Q: What does rev-vdW-DF2 give for monoclinic InSbS4 [P2/m, no. 10]?
A: The ΔH_f is -0.29 eV/atom.

Q: What does optB86b-vdW give for orthorhombic InAsSe [Pnma, no. 62]?
A: The ΔH_f is -0.29 eV/atom.